{"formula": "Be2Mg2STe3", "sg": "Pmm2", "xc": "r²SCAN", "remark": "without LO-TO splitting", "top zone-centre optical mode [cm-1]": 500}